{"formula": "Ti5Se6Te4", "sg": "P-3m1", "xc": "r²SCAN+rVV10", "bulk modulus B0 [GPa]": 33}